According to PET-OMat-S (machine-learned potential), TiReFeCo [P4mm, #99] has an elastic stiffness c44 of 84.47 GPa, a VRH Poisson's ratio of 0.362, a polycrystalline longitudinal sound velocity of 4.788 km s⁻¹, a polycrystalline transverse sound velocity of 2.228 km s⁻¹ and a Debye temperature from elastic constants of 315.3 K.

According to Stillinger-Weber (force field), ordered Cd0.25Hg0.75Se0.125S0.125Te0.75 [R3m, #160] has an elastic stiffness c44 of 15.76 GPa, an ω_max(Γ) of the simulation cell of 321.7 cm^-1, an excess enthalpy over a mechanical mixture of R3m CdHg3SeTe3 and R3m CdHg3STe3 of 0.726 meV per atom, a VRH Poisson's ratio of 0.333, a polycrystalline longitudinal sound velocity of 3.024 km s⁻¹ and a polycrystalline transverse sound velocity of 1.512 km s⁻¹.

According to PET-OMat-S (machine-learned potential), YVAl6 [I4mm, #107] has an elastic stiffness c44 of 66.15 GPa, a VRH Poisson's ratio of 0.226, a polycrystalline longitudinal sound velocity of 6.770 km s⁻¹, a polycrystalline transverse sound velocity of 4.027 km s⁻¹ and a Debye temperature from elastic constants of 514.5 K.

At the r²SCAN level, rorisite (CaFCl) shows an elastic stiffness c44 of 33.28 GPa, a VRH Poisson's ratio of 0.280, a polycrystalline longitudinal sound velocity of 5.555 km s⁻¹, a polycrystalline transverse sound velocity of 3.069 km s⁻¹ and a Debye temperature from elastic constants of 394.9 K.

At the PET-OMAD-S (machine-learned potential) level, Ru4CuAg3 [R-3m, #166] shows an elastic stiffness c44 of 66.00 GPa, an ω_max(Γ) of the simulation cell of 267.1 cm^-1, an excess enthalpy over a mechanical mixture of R-3m RuCu and R-3m RuAg of 22.62 meV per atom, a VRH Poisson's ratio of 0.356, a polycrystalline longitudinal sound velocity of 5.086 km s⁻¹ and a polycrystalline transverse sound velocity of 2.404 km s⁻¹.

According to GGA-PBEsol, ordered In0.8Al0.2As [I-4m2, #119] has an elastic stiffness c44 of 37.11 GPa, a VRH Poisson's ratio of 0.292, a Vickers hardness HV from an empirical formula of 4.254 GPa, a polycrystalline longitudinal sound velocity of 4.259 km s⁻¹, a polycrystalline transverse sound velocity of 2.310 km s⁻¹ and a Debye temperature from elastic constants of 255.6 K.

According to PBE+D3(BJ), ordered GaSe0.5S0.5 [P-6m2, #187] has an elastic stiffness c44 of 11.21 GPa and a VRH Poisson's ratio of 0.239.

At the PET-OMAD-S (machine-learned potential) level, AuCuSn2 [P312, #149] shows an elastic stiffness c44 of 32.06 GPa and a VRH Poisson's ratio of 0.364.

At the PET-OMat-S (machine-learned potential) level, TiTaSi2 [R-3m] shows an elastic stiffness c44 of 89.37 GPa, a VRH Poisson's ratio of 0.372, a polycrystalline longitudinal sound velocity of 4.971 km s⁻¹, a polycrystalline transverse sound velocity of 2.241 km s⁻¹ and a Debye temperature from elastic constants of 293.9 K.

At the PET-OMAD-S (machine-learned potential) level, GaAlAsBi [R3m, #160] shows an elastic stiffness c44 of 22.70 GPa.

According to EAM (force field), CoNiCu [I4mm, #107] has an elastic stiffness c44 of 104.3 GPa, a VRH Poisson's ratio of 0.304, a polycrystalline longitudinal sound velocity of 5.316 km s⁻¹, a polycrystalline transverse sound velocity of 2.820 km s⁻¹ and a Debye temperature from elastic constants of 418.6 K.

At the SevenNet-l3i5+D3(BJ) (machine-learned potential) level, Ba5Ta2Nb2O15 [P-3m1, #164] shows an elastic stiffness c44 of 46.77 GPa.